DFT results

- orthorhombic ScHfAu4Si2 (space group Amm2, orthorhombic), (001) biaxial strain, ε_∥ = -2.4%, ε_⊥ = 0: HSE06 density of states within about 0.2 eV of the Fermi energy 0.206 states/eV per atom, elastic strain energy 23.44 meV/atom, direction-averaged in-plane stress σ_ip (positive for tension) -9.606 GPa
- SrMgPd4Sn2 (space group R-3m): OFR2 density of states within about 0.2 eV of the Fermi energy 0.445 states/eV per atom
- Sr2Pt3AuGa4 (space group P-4m2), -1% biaxial strain in the (001) plane: mBEEF density of states within about 0.2 eV of the Fermi energy 0.464 states/eV per atom
- orthorhombic Sc3Ni (space group Cmcm, orthorhombic), -4.5% (001) biaxial strain: PBEsol density of states within about 0.2 eV of the Fermi energy 1.326 states/eV per atom, elastic strain energy 30.59 meV/atom, direction-averaged in-plane stress σ_ip (positive for tension) -5.651 GPa
- trigonal Ti3Ru2Cu (space group P-3m1, trigonal): r2SCAN density of states within about 0.2 eV of the Fermi energy 0.541 states/eV per atom
- trigonal CoNi2InSb (space group P3m1, trigonal): r2SCAN+rVV10 density of states within about 0.2 eV of the Fermi energy 0.724 states/eV per atom
- hexagonal La2PtAs2 (space group P63/mmc, hexagonal): r2SCAN density of states within about 0.2 eV of the Fermi energy 0.151 states/eV per atom
- rhombohedral titanium diselenide (TiSe2) (space group R-3m, rhombohedral): r2SCAN+rVV10 density of states within about 0.2 eV of the Fermi energy 0.225 states/eV per atom
- AuNi3Sn3 (space group Cm): HSE06 density of states within about 0.2 eV of the Fermi energy 0.316 states/eV per atom
- tetragonal CoRh4Ni2Cu (space group P4mm, tetragonal), fixed CoPt4Ni2Cu cell: PBEsol density of states within about 0.2 eV of the Fermi energy 1.602 states/eV per atom, spin polarization near E_F 1.90 %, G_VRH 83.93 GPa, aggregate Young's modulus Y (VRH) 216.3 GPa, second-order elastic constant C11 281.3 GPa, second-order elastic constant C12 89.32 GPa
- MnFePd2Ni4 (space group P4/mmm): optB88-vdW density of states within about 0.2 eV of the Fermi energy 0.736 states/eV per atom, spin polarization near E_F -40.30 %, largest atomic spin magnetic moment 3.446 Bohr magnetons
- L12 CoNi3 (space group Pm-3m): MN15-L (remark: doubtful) density of states within about 0.2 eV of the Fermi energy 1.392 states/eV per atom, mean Fermi velocity ⟨v_F⟩ 2.331 10⁵ m/s
- tetragonal Ti4FeAl5 (space group P4/mmm, tetragonal): PBEsol density of states within about 0.2 eV of the Fermi energy 0.923 states/eV per atom
- rhombohedral SrAlB2O6 (space group R-3, rhombohedral), under 8 GPa: MN12-L density of states within about 0.2 eV of the Fermi energy 0.763 states/eV per atom
- tetragonal MnFe2Pt (space group I-4m2, tetragonal), fixed MoFe2Pt cell: HSE06 density of states within about 0.2 eV of the Fermi energy 0.423 states/eV per atom, spin polarization near E_F -51.96 %, largest atomic spin magnetic moment 3.994 Bohr magnetons
- hexagonal Ni7Ge (space group P-6m2, hexagonal), +3.6% (0001) biaxial strain: r2SCAN-L density of states within about 0.2 eV of the Fermi energy 1.506 states/eV per atom, spin polarization near E_F -69.54 %, largest atomic spin magnetic moment 0.675 Bohr magnetons
- tetragonal CaCrRh2 (space group P4/mmm, tetragonal): r2SCAN density of states within about 0.2 eV of the Fermi energy 0.680 states/eV per atom, mean Fermi velocity ⟨v_F⟩ 4.017 10⁵ m/s, spin polarization near E_F 34.79 %, largest atomic spin magnetic moment 2.763 Bohr magnetons
- monoclinic NiCo2Se4 (space group C2/m): LDA density of states within about 0.2 eV of the Fermi energy 0.662 states/eV per atom
- hexagonal CaAg2 (space group P6/mmm, hexagonal): mBEEF density of states within about 0.2 eV of the Fermi energy 0.362 states/eV per atom, mean Fermi velocity ⟨v_F⟩ 8.446 10⁵ m/s
- Nb5Mo (space group Cmmm), at 16 GPa: TASK density of states within about 0.2 eV of the Fermi energy 1.012 states/eV per atom
- trigonal Sn4CGe3 (space group P3m1, trigonal), strained +1.8% in shear between [0001] and [1-100]: HSE06 (remark: doubtful) density of states within about 0.2 eV of the Fermi energy 0.094 states/eV per atom
- trigonal BaYCu2Si2 (space group P-3m1, trigonal), fixed BaYCu2Ge2 cell: PBEsol density of states within about 0.2 eV of the Fermi energy 0.419 states/eV per atom
- cubic HfPdCuIn (space group F-43m, cubic): vdW-DF3-opt2 density of states within about 0.2 eV of the Fermi energy 0.385 states/eV per atom, mean Fermi velocity ⟨v_F⟩ 5.328 10⁵ m/s
- tetragonal CsRb2RhO4 (space group I-4m2, tetragonal): PBEsol density of states within about 0.2 eV of the Fermi energy 0.502 states/eV per atom, spin polarization near E_F 99.30 %, largest atomic spin magnetic moment 0.900 Bohr magnetons